Computed values

When the (001) B20 MnSi surface (P213) (8.9 Å film) is calculated with AM05, the magnetic moment per atom is 0.75 μ_B/atom.